First-principles data

Q: What does PBEsol give for BaCdPt<sub>2</sub>Al [I-4m2] (remark: doubtful: it relaxed to a cell whose proportions differ from the given one's by over 8%)?
A: The mean atomic volume is 21.9 Å3/atom.

Task: estimate the r2SCAN-L result for ZrMoN [P4/nmm].
Answer: mean atomic volume 13.5 Å3/atom

Task: estimate the r2SCAN0 result for Ba<sub>2</sub>ZrTiO<sub>6</sub> [Fm-3m].
Answer: calculated minimum vertical band gap 4.948 eV

Q: What does SevenNet-l3i5 (machine-learned potential) give for Ti2RhPtGa2 [P-6m2] (+2.4% biaxial strain in the (0001) plane)?
A: The wavenumber of the lowest-lying optical phonon at the Brillouin zone centre (negative if imaginary) is 38.38 1/cm.

Task: estimate the r2SCAN result for CaMg<sub>5</sub>Se<sub>6</sub> [C2/m] (+1% biaxial strain in the (100) plane, other dimensions held) (remark: without LO-TO splitting).
Answer: highest phonon wavenumber at q = 0 (without LO–TO splitting) 313 1/cm

Q: What does PET-OMat-S+D3(BJ) (machine-learned potential) give for Sb<sub>4</sub>Se<sub>3</sub> [Pnma] (remark: doubtful: it relaxed to a cell whose proportions differ from the given one's by over 8%)?
A: The mean atomic volume is 29.5 Å3/atom.

Q: What does vdW-DF3-opt2 give for Mg<sub>2</sub>Be<sub>4</sub>S<sub>3</sub>Se<sub>3</sub> [P3m1]?
A: The mean atomic volume is 18.5 Å3/atom.

Task: estimate the rMS-RPBEl result for NaSrInF<sub>6</sub> [P312] (at 7.5 GPa).
Answer: mean atomic volume 15.0 Å3/atom